According to DFT-PBEsol, Ba2Ni3Sb2O2 (I4/mmm) has a D(E) averaged from about 0.2 eV below to about 0.2 eV above EF of 0.653 states/eV per atom and a near-EF spin polarization of -16.51 %. At the optB86b-vdW level, Fe4Ir2GaGe (P-4m2) (remark: doubtful: it includes the strain energy of another functional's geometry) shows an E_form of -0.16 eV/atom. At the rev-vdW-DF2 level, V3Te2Se4 (Cm) (+2% uniaxial strain along [010]) shows a D(E) averaged from about 0.2 eV below to about 0.2 eV above EF of 0.544 states/eV per atom, an energy difference ΔE with respect to the unstrained lattice of 2.214 meV per atom and a uniaxial stress σ (positive in tension) of 1.837 GPa. According to DFT (r2SCAN), Ni3Pd3InSn (Pm) (+1% (010) biaxial strain) has a longest center-to-vertex distance in the In coordination polyhedron of 2.884 Å and a strain along the (010) plane normal of -0.860 %. According to PBEsol+SOC, CeZrSbO6 (P312) has a D(E) averaged from about 0.2 eV below to about 0.2 eV above EF of 0.713 states/eV per atom, a maximum spin magnetic moment on a single atom of 0.729 μ_B and a magnitude of the largest atomic orbital magnetic moment of 0.736 μ_B. According to DFT (r2SCAN), lanthanum antimonide (P63/mmc) has an energy difference ΔE with respect to the Pm-3m phase of -68.50 meV per atom. At the DFT-PBEsol level, Hf3GaC2 (P63/mmc) shows a D(E) averaged from about 0.4 eV below to about 0.4 eV above EF of 0.244 states/eV per atom. According to hybrid DFT (HSE06), Zr2Ni12Si7 (P-3) (-1.2% biaxial strain in the (11-20) plane) has a calculated VBM–CBM gap of 0.00 eV. According to SevenNet-l3i5 (machine-learned potential), TiMnSb (P4/nmm) has a mean atomic volume of 18.2 Å³/atom. According to HISS, TiAu4 (I4/m) (uniaxially strained by +1% along [100]) has a mean atomic volume of 16.8 Å³/atom. According to DFT (r2SCAN), Ag2InGaO4 (P-3m1) has a c33 of 378.6 GPa, a c44 of 9.81 GPa and a polycrystalline Poisson's ratio ν (Hill average) of 0.385. At the TASK level, a two-dimensional (2D) nanosheet of WReSeS3 (uniaxial Δa/a0 = -2%, with a the shortest lattice vector) shows a D(E) averaged from about 0.2 eV below to about 0.2 eV above EF of 0.447 states/eV per atom.